Simulation summary

fluorinated anatase TiO2 (101) with 5.2 terminal F per nm² plus 5.2 bridging F per nm², surface O atom (bonded to 2 Ti; 3.5 Å below the adsorbate-free surface's top heavy atom) beside intact adsorbed acetylacetone (enol), surface coverage 0.86 nm⁻²
functional: r2SCAN+rVV10
remark: a bond of the surface opens
shortest O-Ti bond distance: 1.81 angstrom
maximum O–Ti bond length: 1.85 angstrom